Simulation summary

We ran DFT (r2SCAN) on an interstitial boron atom at the commensurate interface between tetragonal MoSi2(110) and the Ta-terminated (0001) surface of WC-type TaN (lowest-energy interstitial site, 1 solute per 0.71 nm², 4:9 surface-cell coincidence, twist 0.1°, TaN strain 2.8% and 2.5%) (remark: not checked against measurements; an idealized interface, with no sites tried inside the TaN) and found that its segregation energy from an interstitial site in bulk MoSi2 (negative if bound) is -2.21 eV.

We ran r²SCAN + SOC on YNi2Si2 in I4/mmm (remark: not checked against measurements) and found that its electron-phonon coupling constant λ is 0.396, its transport electron-phonon coupling constant λ_tr (along a) is 0.457, its transport electron-phonon coupling constant λ_tr (along c) is 0.424 and its logarithmic average phonon energy ω_log is 21.0 meV.

We ran r²SCAN+rVV10 on the band of the torsion of OH bonded to Al (mixed with the torsion of OH2 bonded to Al; one mode per cell) on OH/H2O-terminated AlN(0001) (3:1 ratio, all surface Al atoms capped) (cell area 1.0 nm²) (remark: the slab has an unscreened polarization field; noisy force constants) and found that its share of the named motion in the band is 59 %.

We ran DFT (r2SCAN) on an additional O atom in a-Ru50Ta50 (one supercell, highest-energy transition state of the easiest percolating path, with Ta atoms at 2.00, 2.00 and 2.02 Å, ZPE not included) (remark: not checked against measurements; for H in metallic glasses such barriers are mostly above the measured ones; a learned potential made the glass) and found that its activation energy of permeation (per atom, from triplet O2 gas) is -1.93 eV and its activation energy of diffusion is 1.51 eV.

We ran r²SCAN+rVV10//rev-vdW-DF2 on CH2CH on Si-terminated h-MoSi2(10-11) (remark: the same calculation in rev-vdW-DF2 missed its lab check) and found that its formation energy (against CH4(g) and H2(g)) is 1.62 eV.

We ran harmonic transition-state theory on RPBE//rev-vdW-DF2 on the reaction Ru(tmm)* → Ru(CH2C(CH)CH2)* + H* on Al-terminated RuAl(100) precovered with 1.9 tmm per nm² (1.07 nm² cell, tmm: trimethylenemethane) (remark: the barrier may be too low, as DFT didn't follow the whole path; may be too fast, as any rise to the separated fragments isn't counted) and found that its log10 of the forward rate constant in s⁻¹ (200 °C) is -5.6, its log10 of the forward rate constant in s⁻¹ (300 °C) is -2.4 and its log10 of the forward rate constant in s⁻¹ (400 °C) is -0.1.

We ran PBE0-D3(BJ)/SMD//B3LYP-D4 on NH3-promoted Si–N hydrolysis of the silicon nitride model cluster Si(NH2)3-NH2 in water (1 M etchant, 3 more waters treated explicitly, associative channel, distinct from the lowest-lying path found) (remark: this method missed its lab check; ωB97M-V's Si-N barriers are far below those from measured etch rates) and found that its Gibbs energy barrier at 25 °C (largest rise from the reactants or any minimum reached first) is 57.8 kJ/mol.

When the etch step (*Si)2(*SiCl)SiCl + H2O(g) → (*Si)2(*SiCl)Si(OH) + HCl(g) (H2O replacing Cl) on Cl/Si(100)-(2×1) with Cl-Si-Si-Cl dimers (1.18 nm² surface cell) is calculated with HSE06-D3(BJ)//r²SCAN+rVV10 with a ωB97M-V cluster correction (remark: r2SCAN+rVV10 missed its lab check on barriers), the activation barrier (from the adsorbed state) is 0.84 eV, the transition-state energy (relative to the separated reactants) is 0.51 eV, the reverse barrier (from the adsorbed products) is 0.30 eV and the overall barrier (largest rise from any state to a later one, desorption included) is 0.84 eV.

We ran RPBE on NiAs-type PbPt (remark: not checked against measurements) and found that its product ρλ of resistivity and mean free path (constant mean free path, along a) is 9.70 ×10⁻¹⁶ Ω m², its product ρλ of resistivity and mean free path (constant mean free path, along c) is 13.9 ×10⁻¹⁶ Ω m² and its product ρλ of resistivity and mean free path (constant mean free path, averaged over directions) is 10.8 ×10⁻¹⁶ Ω m².

When a Zn atom (bonded to 5 O; 3.23 Å from the defect) at interstitial H (charge -1; as H on metal; nearest metals Zn at 1.7 Å, In at 1.8 Å, Ga at 2.8 Å, In at 3.2 Å and Zn at 3.2 Å) in a-InGaZnO (In:Ga:Zn = 1:3:2) is calculated with HSE06 on r²SCAN geometries (remark: such values missed their lab check; a learned potential made the glass; the structure isn't a minimum in HSE06; usually not the lowest form at this charge), the quadrupole coupling C_Q of ⁶⁷Zn is -16.6 MHz.

When the gas-phase insertion WH2Cp2 + SiCl2 → WH(SiHCl2)Cp2 is calculated with ωB97X-D3(BJ), the W-H distance (broken bond, in the product) is 3.41 Å, the W-H Mayer bond order (broken bond, in the product) is 0.00, the W-Si distance (new bond in the product) is 2.47 Å, the W-Si Mayer bond order (new bond in the product) is 0.95, the Si-H distance (new bond in the product) is 1.49 Å and the Si-H Mayer bond order (new bond in the product) is 0.95.

We ran rev-vdW-DF2 on SiH3/δ-Ni2Si(100), Ni-terminated surface (lattice constants c > a > b) (surface cell area 1.05 nm²) (remark: at best metastable in rev-vdW-DF2) and found that its work function (6.7 per nm²) is 4.92 eV and its mean Bader charge per adsorbate (6.7 per nm²) is 0.16 e.